| compound | symmetry | method | result |
|---|---|---|---|
| NaPa2Te6Tl3 | C2/m | r²SCAN+rVV10 | 6s orbital population per Tl atom (occupied states) 1.9; Tl 6s-band center vs. VBM (occupied states) -5.11 eV; 6p orbital population per Tl atom (occupied states) 1.0; 6d orbital population per Pa atom (occupied states) 2.5; 5f orbital population per Pa atom (occupied states) 1.8; Pa 5f-band center vs. VBM (occupied states) -0.65 eV |
| Au2BaO16S4 | C2/m | r²SCAN | single-crystal elastic constant C44 22.3 GPa; single-crystal elastic constant C55 15.9 GPa; single-crystal elastic constant C66 9.8 GPa; single-crystal elastic constant C15 9.1 GPa; single-crystal elastic constant C25 11.8 GPa; single-crystal elastic constant C35 13.2 GPa |
| Ce3LiNa3S8 | R-3m | r²SCAN | electron density-of-states effective mass 35 mₑ; effective density of states at the conduction band edge at 300 K 5.1e+21 cm⁻³; ΔE to next CB 0.00 eV; m_h* 1.9 mₑ; effective hole mass for density of states calculations 4.2 mₑ; valence band effective density of states N_v at 300 K 2.2e+20 cm⁻³ |
| CaPd2Sr2 | Immm | r²SCAN | reflectance at 450 nm 38 %; reflectance at 550 nm 48 %; reflectance at 633 nm 56 %; reflectance at 650 nm 58 % |
| Al7Cu5Y | Imm2 | r²SCAN | reflectance at 450 nm 62 %; reflectance at 550 nm 62 %; reflectance at 633 nm 61 %; reflectance at 650 nm 60 % |
| Ba3P4Si2 | C2/c | r²SCAN+rVV10 | 5p orbital population per Ba atom (occupied states) 6.0; Ba 5p-band center vs. VBM (occupied states) -13.20 eV; 3p orbital population per Si atom (occupied states) 2.6; 3p orbital population per P atom (occupied states) 4.4; P 3p-band center vs. VBM (occupied states) -1.96 eV |
| AuMg2 | P-62m | r²SCAN | single-crystal elastic constant C11 105 GPa; single-crystal elastic constant C12 51.0 GPa; single-crystal elastic constant C13 63.6 GPa; single-crystal elastic constant C33 65.0 GPa; single-crystal elastic constant C44 45.2 GPa |
| CaFeNiGe2 | I-4m2 | r²SCAN | PDOS(E_F) of calcium 3d orbitals per eV per atom of Ca 0.24; PDOS(E_F) of iron 3d orbitals per eV per atom of Fe 0.94; PDOS(E_F) of nickel 3d orbitals per eV per atom of Ni 0.46; PDOS(E_F) of germanium 4s orbitals per eV per atom of Ge 0.019; PDOS(E_F) of germanium 4p orbitals per eV per atom of Ge 0.24 |
| Li7MoO6 | P1 | HSE06 | magnitude of the largest Mo magnetic moment within atomic spheres 0.51 Bohr magnetons |
| AuPd8Sn6 | R-3 | r²SCAN | real permittivity ε′ at 633 nm -8.8; dielectric loss factor ε″ at 633 nm wavelength 13 |
| In2IrSr | Cmcm | r²SCAN | single-crystal elastic constant C44 32.3 GPa; single-crystal elastic constant C55 58.8 GPa; single-crystal elastic constant C66 28.9 GPa |
| CRh2Y6 | P2_1/c | r²SCAN | formation energy -0.56 eV per atom |
| BiFe2O8Pa | I-4m2 | HSE06 | theoretical E_g 0.37 eV |
| Al4Ni3Ru | P4/mmm | r²SCAN | absorption cross section per unit volume of a small sphere in water from 400 to 700 nm 23 μm²/μm³; absorption cross section per unit volume of a small sphere in water from 700 to 1350 nm 7.3 μm²/μm³ |
| CaCsGaS3 | Cmcm | r²SCAN + SOC | hole-band spin splitting 0.00 meV; VB spin-splitting coefficient α 0.00 eV Å; conduction-band spin splitting 0.00 meV; conduction-band spin-splitting coefficient α 0.00 eV Å |
| BrCoY | P-3m1 | r²SCAN+rVV10 | Co–Co nearest-neighbor distance 2.26 Å; shortest Y–Co bond length 2.88 Å; shortest Y–Br bond length 2.94 Å |